Simulation summary

Calculations on MgCdTaPd9 (I4/mmm) with optPBE-vdW (remark: doubtful: it includes the strain energy of another functional's geometry) yield a ΔE_mix vs. P4/mmm Mg2TaPd9 and P4/mmm Cd2TaPd9 of 3.204 meV/atom.